Calculations on an O atom (bonded to 2 Ga and 1 Zn; 2.51 Å from the defect) at an O vacancy (charge +2; the missing O was bonded to 3 Ga; nearest metals Ga at 2.2 Å, Ga at 2.5 Å, Ga at 2.6 Å, Ga at 3.1 Å and Zn at 3.1 Å) in amorphous oxide of Ga and Zn in the atomic ratio 5:1 with HSE06 on r2SCAN geometries (remark: such values missed their lab check; a learned potential made the glass) yield a C_Q(¹⁷O) of 6.67 MHz. With LAK on r2SCAN geometries, we obtain for an O atom (bonded to 3 In and 1 Zn; 3.95 Å from the defect) at interstitial H (charge -1; as H on metal; nearest metals Zn at 1.8 Å, In at 1.9 Å, Zn at 2.3 Å, Zn at 2.9 Å and In at 3.5 Å) in amorphous oxide of In and Zn in the atomic ratio 2:1 (remark: such values missed their lab check; a learned potential made the glass; usually not the lowest form at this charge) a C_Q(¹⁷O) of -2.44 MHz. With HSE06 on r2SCAN geometries, we obtain for an O atom (bonded to 2 Ga and 1 Zn; 3.94 Å from the defect) at interstitial H (charge +1; as a hydroxyl; nearest metals Ga at 2.3 Å, Zn at 2.6 Å, Zn at 2.6 Å, Ga at 3.1 Å and Zn at 3.1 Å) in amorphous oxide of Ga and Zn in the atomic ratio 2:1 (remark: such values missed their lab check; a learned potential made the glass) a C_Q(¹⁷O) of -4.64 MHz. Calculations on an O atom (bonded to 2 Ga and 2 Zn; 3.68 Å from the defect) at interstitial H (charge -1; as a hydroxyl; nearest metals Ga at 2.4 Å, Zn at 2.5 Å, Zn at 2.5 Å, Ga at 2.8 Å and Ga at 3.0 Å) in amorphous oxide of Ga and Zn in the atomic ratio 1:1 with HSE06 on r2SCAN geometries (remark: such values missed their lab check; a learned potential made the glass; metals trap two of the electrons; the sign means little, as η is near 1) yield a C_Q(¹⁷O) of -3.69 MHz. With HSE06 on r2SCAN geometries, we obtain for an O atom (bonded to 1 In, 1 Ga and 1 Zn; to 2 In, 1 Ga and 1 Zn without the defect; 2.52 Å from the defect) at an O vacancy with one H 2.9 Å away (charge -1; as H on metal; the missing O was bonded to 2 In, 1 Ga and 1 Zn; the metals nearest to the vacant site are Ga at 1.6 Å, In at 1.9 Å, Zn at 2.3 Å, In at 2.3 Å and Zn at 3.0 Å) in amorphous In-Ga-Zn-O (In:Ga:Zn = 2:1:1) (remark: such values missed their lab check; a learned potential made the glass; it may ionize in a larger cell; metals trap two of the electrons, and in HSE06 such forms are almost never as stable as charge +1) a C_Q(¹⁷O) of 5.93 MHz. Calculations on an O atom (bonded to 2 In and 1 Ga; 3.76 Å from the defect) (the higher in coupling of 2 such) at interstitial H (charge +1; as a hydroxyl; nearest metals Ga at 2.2 Å, Ga at 2.4 Å, Ga at 2.5 Å, In at 2.9 Å and Ga at 3.3 Å) in amorphous oxide of In and Ga in the atomic ratio 1:2 with HSE06 on r2SCAN geometries (remark: such values missed their lab check; a learned potential made the glass) yield a C_Q(¹⁷O) of 6.18 MHz. With LAK on r2SCAN geometries, we obtain for an O atom (bonded to 2 In and 1 Ga; 3.25 Å from the defect) at an O vacancy (charge +2; the missing O was bonded to 3 In; nearest metals In at 2.3 Å, In at 2.6 Å, Ga at 2.9 Å, In at 3.3 Å and Ga at 3.4 Å) in amorphous oxide of In and Ga in the atomic ratio 2:1 (remark: such values missed their lab check; a learned potential made the glass; the sign means little, as η is near 1) a C_Q(¹⁷O) of -4.73 MHz. With LAK on r2SCAN geometries, we obtain for an O atom (bonded to 4 In; 2.63 Å from the defect) at an O vacancy holding two H (charge +2; as one H on metal and a hydroxyl; the missing O was bonded to 2 In and 1 Ga; nearest metals Ga at 1.7 Å, In at 2.3 Å, In at 2.9 Å, In at 3.3 Å and Zn at 3.4 Å) in amorphous In-Ga-Zn-O (In:Ga:Zn = 3:1:1) (remark: such values missed their lab check; a learned potential made the glass; includes a lasting rearrangement of the glass; the sign means little, as η is near 1) a C_Q(¹⁷O) of 1.93 MHz. Calculations on an O atom (of a hydroxyl; neighbours Ga at 1.88 Å (which has 4 O), Zn at 2.07 Å (5 O); H at 0.969 Å; 0.97 Å from the defect) at interstitial H (charge +1; as a hydroxyl; nearest metals Ga at 2.4 Å, Zn at 2.5 Å, Ga at 2.8 Å, Zn at 2.9 Å and Ga at 3.1 Å) in amorphous In-Ga-Zn-O (In:Ga:Zn = 3:2:1) with HSE06 on r2SCAN geometries (remark: such values missed their lab check; a learned potential made the glass; the sign means little, as η is near 1) yield a C_Q(¹⁷O) of -6.55 MHz and an EFG asymmetry parameter η of 0.94. With r2SCAN, we obtain for an O atom (bonded to 1 In and 2 Ga; 3.06 Å from the defect) at interstitial H (charge -1; as H on metal; nearest metals Ga at 1.9 Å, In at 1.9 Å, Ga at 3.0 Å, Ga at 3.2 Å and Ga at 3.5 Å) in amorphous oxide of In and Ga in the atomic ratio 1:5 (remark: such values missed their lab check; a learned potential made the glass; usually not the lowest form at this charge) a C_Q(¹⁷O) of 4.62 MHz and an EFG asymmetry parameter η of 0.58. Calculations on an O atom (bonded to 2 Ga and 2 Zn; 2.68 Å from the defect) at an O vacancy holding two H (charge +2; as one H on metal and a hydroxyl; the missing O was bonded to 1 In, 1 Ga and 2 Zn; nearest metals Zn at 1.9 Å, Zn at 2.0 Å, Ga at 2.2 Å, In at 2.4 Å and Ga at 3.5 Å) in amorphous In-Ga-Zn-O (In:Ga:Zn = 1:4:1) with HSE06 on r2SCAN geometries (remark: such values missed their lab check; a learned potential made the glass; the structure isn't a minimum in HSE06) yield a C_Q(¹⁷O) of -2.78 MHz. Calculations on an O atom (bonded to 2 Ga and 1 Zn at 1.83 to 1.93 Å) in amorphous In-Ga-Zn oxide (In:Ga:Zn = 1:3:2) (defect-free, quenched sample 6) with LAK on r2SCAN geometries (remark: such values missed their lab check; a learned potential made the glass) yield a C_Q(¹⁷O) of 4.98 MHz. Calculations on an O atom (bonded to 2 In and 2 Zn; 2.59 Å from the defect) at an O vacancy holding one H (charge -1; as H on metal; the missing O was bonded to 1 In, 1 Ga and 1 Zn; nearest metals Ga at 1.7 Å, Zn at 1.7 Å, In at 2.4 Å, Ga at 2.6 Å and In at 2.9 Å) in amorphous InGaZnO4 with LAK on r2SCAN geometries (remark: such values missed their lab check; a learned potential made the glass; it may ionize in a larger cell; metals trap two of the electrons, and in HSE06 such forms are almost never as stable as charge +1) yield a C_Q(¹⁷O) of 1.30 MHz. With r2SCAN with semicore states, we obtain for an O atom (bonded to 2 In and 1 Ga at 1.90 to 2.14 Å) in amorphous oxide of In and Ga in the atomic ratio 1:1 (defect-free quenched configuration #6) (remark: such values missed their lab check; a learned potential made the glass) a C_Q(¹⁷O) of 5.97 MHz. Calculations on an O atom (bonded to 1 In and 2 Zn; to 2 In and 2 Zn without the defect; 3.29 Å from the defect) at interstitial H (charge -1; as a hydroxyl; nearest metals Zn at 2.4 Å, Ga at 2.6 Å, Zn at 2.6 Å, Ga at 2.7 Å and Zn at 2.8 Å) in amorphous In-Ga-Zn-O (In:Ga:Zn = 1:1:4) with LAK on r2SCAN geometries (remark: such values missed their lab check; a learned potential made the glass; the structure isn't a minimum in HSE06; it may ionize in a larger cell; metals trap two of the electrons, and in HSE06 such forms are almost never as stable as charge +1; includes a lasting rearrangement of the glass) yield a C_Q(¹⁷O) of 2.99 MHz. With r2SCAN with semicore states, we obtain for an O atom (bonded to 2 Ga and 1 Zn at 1.86 to 1.96 Å) (the higher in coupling of 2 such) in amorphous oxide of Ga and Zn in the atomic ratio 1:2 (defect-free quenched configuration #5) (remark: such values missed their lab check; a learned potential made the glass; the sign means little, as η is near 1) a C_Q(¹⁷O) of 5.30 MHz. Calculations on an O atom (bonded to 1 In, 1 Ga and 1 Zn; 3.90 Å from the defect) at an O vacancy (charge +2; the missing O was bonded to 1 In and 2 Zn; nearest metals Zn at 2.0 Å, Zn at 2.4 Å, In at 2.7 Å, Ga at 3.1 Å and Ga at 3.5 Å) in amorphous In-Ga-Zn oxide (In:Ga:Zn = 1:1:2) with r2SCAN (remark: such values missed their lab check; a learned potential made the glass) yield a C_Q(¹⁷O) of 5.78 MHz and an EFG asymmetry parameter η of 0.31. Calculations on an O atom (bonded to 2 In, 1 Ga and 1 Zn; to 1 In, 1 Ga and 1 Zn without the defect; 3.75 Å from the defect) at an O vacancy holding one H (charge +1; as H on metal; the missing O was bonded to 1 Ga and 2 Zn; nearest metals Ga at 1.8 Å, Zn at 1.9 Å, Zn at 2.1 Å, Zn at 2.9 Å and Ga at 3.3 Å) in amorphous In-Ga-Zn-O (In:Ga:Zn = 2:1:3) with HSE06 on r2SCAN geometries (remark: such values missed their lab check; a learned potential made the glass) yield a C_Q(¹⁷O) of 3.56 MHz. Calculations on an O atom (bonded to 1 In and 3 Zn at 1.96 to 2.14 Å) in amorphous oxide of In and Zn in the atomic ratio 1:3 (defect-free quenched configuration #6) with r2SCAN with semicore states (remark: such values missed their lab check; a learned potential made the glass) yield a C_Q(¹⁷O) of -2.91 MHz. With LAK on r2SCAN geometries, we obtain for an O atom (bonded to 3 In and 1 Zn at 2.15 to 2.20 Å) in amorphous oxide of In and Zn in the atomic ratio 5:1 (defect-free quenched configuration #4) (remark: such values missed their lab check; a learned potential made the glass) a C_Q(¹⁷O) of 2.58 MHz. With HSE06 on r2SCAN geometries, we obtain for an O atom (neighbours Ga at 1.95 Å (which has 3 O), Zn at 1.96 Å (4 O), Ga at 1.96 Å (5 O), Zn at 2.07 Å (4 O); 3.03 Å from the defect) at an O vacancy with one H 2.8 Å away (charge -1; as H on metal; the missing O was bonded to 1 Ga and 2 Zn; the metals nearest to the vacant site are Zn at 1.5 Å, Ga at 1.6 Å, Zn at 1.9 Å, Zn at 3.2 Å and Zn at 3.5 Å) in amorphous oxide of Ga and Zn in the atomic ratio 1:5 (remark: such values missed their lab check; a learned potential made the glass; metals trap two of the electrons, and in HSE06 such forms are almost never as stable as charge +1) a C_Q(¹⁷O) of -3.48 MHz and an EFG asymmetry parameter η of 0.84. Calculations on an O atom (bonded to 4 Ga; to 3 Ga without the defect; 2.73 Å from the defect) at an O vacancy (charge 0; the missing O was bonded to 3 Ga; nearest metals Ga at 2.1 Å, Ga at 2.1 Å, Ga at 2.3 Å, Ga at 3.0 Å and Ga at 3.2 Å) in Ga$_2$O$_3$ in the amorphous phase with LAK on r2SCAN geometries (remark: such values missed their lab check; a learned potential made the glass) yield a C_Q(¹⁷O) of -2.58 MHz. Calculations on an O atom (bonded to 2 In and 1 Zn; 3.48 Å from the defect) at an O vacancy holding one H (charge -1; as H on metal; the missing O was bonded to 2 In and 1 Ga; nearest metals Zn at 1.6 Å, Ga at 1.7 Å, In at 2.3 Å, In at 2.5 Å and In at 3.7 Å) in amorphous In-Ga-Zn oxide (In:Ga:Zn = 1:2:1) with LAK on r2SCAN geometries (remark: such values missed their lab check; a learned potential made the glass; metals trap two of the electrons, and in HSE06 such forms are almost never as stable as charge +1) yield a C_Q(¹⁷O) of -2.71 MHz. Calculations on an O atom (bonded to 2 In and 2 Ga at 1.84 to 2.31 Å) in amorphous oxide of In and Ga in the atomic ratio 3:1 (defect-free quenched configuration #6) with r2SCAN with semicore states (remark: such values missed their lab check; a learned potential made the glass) yield a C_Q(¹⁷O) of -2.13 MHz. Calculations on an O atom (neighbours Zn at 1.91 Å (which has 4 O), Zn at 1.96 Å (3 O), Zn at 2.03 Å (4 O), In at 2.16 Å (5 O); 2.51 Å from the defect) at an O vacancy (charge 0; the missing O was bonded to 1 In and 3 Zn; nearest metals Zn at 1.7 Å, Zn at 1.7 Å, Zn at 1.7 Å, In at 2.5 Å and In at 3.4 Å) in amorphous In-Zn oxide (In:Zn = 1:5) with LAK on r2SCAN geometries (remark: such values missed their lab check; a learned potential made the glass) yield a C_Q(¹⁷O) of 1.93 MHz and an EFG asymmetry parameter η of 0.82. With HSE06 on r2SCAN geometries, we obtain for an O atom (bonded to 3 In; 3.08 Å from the defect) at interstitial H (charge +1; as a hydroxyl; nearest metals In at 2.5 Å, In at 2.6 Å, In at 2.6 Å, In at 2.7 Å and In at 3.2 Å) in amorphous In-Ga-Zn-O (In:Ga:Zn = 10:1:1) (remark: such values missed their lab check; a learned potential made the glass) a C_Q(¹⁷O) of 4.90 MHz. Calculations on an O atom (bonded to 1 In, 1 Ga and 2 Zn; 2.90 Å from the defect) at two interstitial H from a split H2 (charge 0; as one H on metal and a hydroxyl; the metals nearest to either H are Zn at 1.7 Å, Zn at 1.8 Å, Ga at 2.3 Å, Zn at 2.5 Å and In at 2.7 Å) in amorphous In-Ga-Zn oxide (In:Ga:Zn = 1:3:6) with HSE06 on r2SCAN geometries (remark: such values missed their lab check; a learned potential made the glass) yield a C_Q(¹⁷O) of -2.61 MHz. Calculations on an O atom (bonded to 2 In and 1 Zn at 1.92 to 2.10 Å) in amorphous In-Ga-Zn-O (In:Ga:Zn = 2:1:2) (defect-free quenched configuration #5) with LAK on r2SCAN geometries (remark: such values missed their lab check; a learned potential made the glass) yield a C_Q(¹⁷O) of 4.85 MHz. With HSE06 on r2SCAN geometries, we obtain for an O atom (bonded to 2 In, 1 Ga and 1 Zn; 3.49 Å from the defect) at an O vacancy (charge 0; the missing O was bonded to 2 In, 1 Ga and 1 Zn; nearest metals Zn at 1.7 Å, Ga at 2.0 Å, In at 2.4 Å, In at 2.6 Å and Ga at 3.2 Å) in amorphous In-Ga-Zn-O (In:Ga:Zn = 4:1:1) (remark: such values missed their lab check; a learned potential made the glass) a C_Q(¹⁷O) of 2.56 MHz.